hydrogen interstitial in low-density a-InGaZnO4 with a density of 5.24 g cm⁻³, 168-atom cell, configuration 3 by HSE06 + transition-state theory with r²SCAN prefactors (remark: a learned potential made the glass; the activation energy is too high, to judge by measurements) -> log10 of the defect diffusivity in cm²/s, charge +1, 100 °C -18.3, log10 of the defect diffusivity in cm²/s, charge +1, 200 °C -15.0, log10 of the defect diffusivity in cm²/s, charge +1, 300 °C -12.8, log10 of the defect diffusivity in cm²/s, charge +1, 400 °C -11.3